Computed values

At the GGA-PBEsol level, bcc W Σ9(114)[1$\bar{1}$0] STGB (interstitial C at the boundary) (0 K tensile test normal to the GB at fixed cross section, one C solute per 0.21 nm² of GB, bicrystal model with 34 sites, 4.5 Å smallest width and 13 Å GB spacing, elongation relative to the clean bicrystal, tension positive) (remark: not fully relaxed) shows a normal stress at 17.25% strain of 27.8 GPa and a normal stress at 18% strain of 25.6 GPa.
At the GGA-PBEsol level, the substitutionally Pb-doped Σ5 (310)[001] symmetric tilt GB in fcc Cu (0 K tensile test normal to the GB at fixed cross section, one Pb solute per 0.20 nm² of GB, bicrystal model with 40 sites, 3.6 Å smallest width and 12 Å GB spacing, elongation relative to the clean bicrystal, tension positive) shows a normal stress at 0% strain of -7.2 GPa, a normal stress at 3% strain of -1.4 GPa, a normal stress at 6% strain of 3.5 GPa, a normal stress at 9% strain of 7.3 GPa, a normal stress at 12% strain of 10.0 GPa and a normal stress at 15% strain of 11.9 GPa.